Calculated properties

DFT-PBEsol gives Sr4Ag3AuBi4 (space group P-43m) a ΔH_f of -0.60 eV per atom. DFT-HSE06 gives a Cd_Ga center (site 1 of 3) in ordered Ga0.75Al0.25P0.5Sb0.5 (space group R3m) (1/12 substitution) a density of states within about 0.4 eV of the Fermi energy of 0.101 states/eV per atom. DFT-PBEsol predicts that TaNbN(11-20) (space group P-3m1) (t_film = 9.3 Å) has a density of states within about 0.2 eV of the Fermi energy of 0.578 states/eV per atom. DFT-r2SCAN predicts that a (0001) surface slab of Mg4IrCu2 (~14 Å thick, indexed on the ordered crystal's axes, outermost Mg replaced by Al) has a vacuum work function of 4.48 eV. r²SCAN+rVV10 gives YHfSb (space group P4/nmm) a density of states within about 0.2 eV of the Fermi energy of 0.754 states/eV per atom. DFT-PBEsol predicts that ordered HgSe0.2Te0.8(010) (space group Cm) (t_film = 4.6 Å) has an ionization potential (IP) of 5.05 eV. HSE03 gives Pd2Al(001) (space group Pnma) (t_film = 15.6 Å) a computed E_gap of 0.00 eV. DFT-HSE06 gives a V_Zn× center in SnZnGe2O6 (space group R3) (simulation box of 40 atoms) a density of states within about 0.4 eV of the Fermi energy of 0.037 states/eV per atom. DFT-r2SCAN gives EuHg (space group Pm-3m) a density of states within about 0.2 eV of the Fermi energy of 0.917 states/eV per atom, a mean carrier speed at the Fermi energy of 4.259 10⁵ m/s, a DOS spin polarization near E_F of 37.68 % and a largest single-site spin moment (m_max) of 6.920 Bohr magnetons. DFT-r2SCAN predicts that a Mn_Cr center in CrPt6In (space group P4/mmm) (1/4 substitution) has a substitutional energy of -0.81 eV. DFT-r2SCAN gives a (101) surface slab of V2Fe3Al (approx. thickness: 11 Å, orientation: {310} (parent cubic basis), substitution: Cu for outermost Fe) (remark: doubtful: the cell isn't fully relaxed) a vacuum work function of 4.12 eV. HSE06+D3(BJ) gives AsP3 (space group P-1) (remark: doubtful: it includes the strain energy of another functional's geometry) a ΔH_f of 0.05 eV per atom.